formula & space group & system & functional & result \\
\hline
HfO2 & Pca21 & -3% uniaxial strain along [010], other dimensions held & vdW-DF & strain energy per atom 12.14 meV atom⁻¹; uniaxial stress (tension positive) -11.01 GPa \\
ordered Ga$_{0.25}$Al$_{0.75}$Sb$_{0.75}$As$_{0.25}$ & Pmm2, orthorhombic & -1.5% equibiaxial strain in (100) & SevenNet-l3i5 (machine-learned potential) & strain energy per atom 3.467 meV atom⁻¹; mean in-plane stress (negative in compression) -1.299 GPa \\
RbLiCdO$_2$ & C2/m, monoclinic & +3% (001) biaxial strain, out-of-plane dimension fixed & MACE-MPA-0 (machine-learned potential) & strain energy per atom 10.33 meV atom⁻¹; mean in-plane stress (negative in compression) 3.040 GPa \\
CdSnZn$_2$Te$_4$ & I$\bar{4}$, tetragonal & -1.5% uniaxial strain parallel to [001] & vdW-DF2 & strain energy per atom 0.441 meV atom⁻¹; uniaxial stress (tension positive) -0.218 GPa \\